At the PET-OMat-S (machine-learned potential) level, Hf2Ir2Zn (space group P4/mbm) shows an elastic stiffness constant C11 of 41.83 GPa, an elastic stiffness constant C12 of 295.3 GPa, an elastic stiffness constant C13 of 119.8 GPa, an elastic stiffness constant C33 of 259.5 GPa and an elastic stiffness constant C44 of 57.19 GPa.